Simulation summary

compound & symmetry & case & method & remark & energy barrier for migration parallel to [001] [eV] & upper bound on the migration barrier within the (010) plane [eV] & upper bound on the migration barrier for three-dimensional diffusion [eV] & energy of the highest solute–vacancy exchange transition state above the lowest-energy solute–vacancy pair [eV] \\
\hline
TiSi2 & Cmcm & Zr migration by the vacancy mechanism, on Ti's site, paired with a vacancy of Ti, axes a < c < b & RPBE on r2SCAN geometries & not checked against measurements; an upper bound; activation energies built on it missed their lab check & 5.13 & 5.77 & 6.76 & 3.85 \\